Computed values

tetragonal Mn12Th (I-4m2)
functional: r2SCAN
net magnetic moment: 0.0 μB per atom